Calculated properties

[r2SCAN on r2SCAN+rVV10 geometries] amorphous hydrogenated silicon carbide (a-SiC:H) containing 42 at.% hydrogen (Si₄₀C₄₄H₆₀ model), reaction Si-Si + CH3OH → Si-OCH3 + H-Si of one molecule with one Si-Si bond, one selected 2.39 Å bond with a low TS, the attacked Si bonded to 2 C and 2 Si, the leaving Si bonded to 1 H, 2 C and 1 Si at 98°, 116° and 116° to the bond (remark: barely checked against measurements; the glass is a bond-switching model; probably about 0.2 eV too low, to judge by coupled cluster on molecules): reaction barrier measured from the free molecule and the empty glass = 2.11 eV, ETS − E(lowest state of the molecule beside the bond) = 1.55 eV
[r²SCAN] amorphous In-Ga-Zn oxide (In:Ga:Zn = 3:2:1), O atom (bonded to 3 In and 1 Ga; 2.99 Å from the defect) at interstitial H (charge -1; as a hydroxyl; nearest metals In at 2.6 Å, Zn at 2.6 Å, In at 2.7 Å, Ga at 2.8 Å and Ga at 3.0 Å) (remark: not checked against measurements; a learned potential made the glass; it may ionize in a larger cell; metals trap two of the electrons, and in HSE06 such forms are almost never as stable as charge +1; without the cell's charged background, about 0.2 eV higher per unit of positive charge; with the core hole its sign may differ): initial-state chemical shift of the O 1s binding energy from its mean in the defect-free film = -0.20 eV, O 1s binding energy shift in the initial-state approximation, relative to the same atom without the defect = -0.12 eV